Computed values

compound & symmetry & case & method & remark & result \\
\hline
HfZrO4 & Pc & Sc on Hf's site next to interstitial H, net spin 1 μB at charge +1 and 0 μB at charge 0, in a metastable form at charge +1 & HSE06 & the host also self-traps holes; from an extrapolated curve; such barriers missed their lab check, and real ones can be far lower & Marcus barrier for hole capture in charge state 0 0.09 eV \\
C & Fd-3m & Mg_C, net spin moment: 3 μB for charge +1, 2 μB for charge 0 & HISS & such barriers missed their lab check, and real ones can be far lower & Marcus barrier for hole capture in charge state 0 2.36 eV \\
wurtzite ZnO & - & Cu_Zn-V_Zn pair, net spin moment: 4 μB for charge +1, 3 μB for charge 0 & r2SCAN & the spin is unsure; one charge would lose its carrier to a band; such barriers missed their lab check, and real ones can be far lower & E_b (Marcus), electron capture, q = +1 1.46 eV; classical hole-capture energy barrier from the crossing of the configuration-coordinate curves, initial charge 0 0.15 eV; Marcus barrier for hole capture in charge state 0 0.14 eV \\
monoclinic ZrO2 & P21/c & Mn on Zr's site, net spin 4 μB at charge -1 and 5 μB at charge -2 & HISS & the host also self-traps holes; such barriers missed their lab check, and real ones can be far lower & Marcus barrier for hole capture in charge state -2 0.29 eV \\
2H-WS2 & P63/mmc & N_S, net spin moment: 1 μB for charge 0, 0 μB for charge -1 & HISS & such barriers missed their lab check, and real ones can be far lower & Marcus barrier for hole capture in charge state -1 0.25 eV \\
Si-I & - & S_Si-Sb_Si pair, net spin moment: 0 μB for charge +1, 1 μB for charge 0 & DD-r2SCAN & it has rearranged away from the named sites; such barriers missed their lab check, and real ones can be far lower & E_b (Marcus), electron capture, q = +1 0.08 eV \\
sinoite (Si2N2O) & - & N_O, N↑ − N↓ equivalent to 2 μB at q = +1 and 1 μB at q = 0, higher-lying local minimum at q = 0 & DD-r2SCAN & the carrier changes its orbital on the way; such barriers missed their lab check, and real ones can be far lower & Marcus barrier for hole capture in charge state 0 0.00 eV \\
α-quartz SiO2 & - & C_O-P_Si pair, N↑ − N↓ equivalent to 1 μB at q = +2 and 2 μB at q = +1, higher-lying local minimum at q = +1 & r2SCAN & one charge is never the lowest (negative U); it has rearranged away from the named sites; a lower electronic state was found; the pair isn't bound at some charges; the carrier changes its orbital on the way; one vibration describes it poorly; such barriers missed their lab check, and real ones can be far lower & E_b (Marcus), electron capture, q = +2 0.33 eV; classical hole-capture energy barrier from the crossing of the configuration-coordinate curves, initial charge +1 0.15 eV; Marcus barrier for hole capture in charge state +1 0.00 eV \\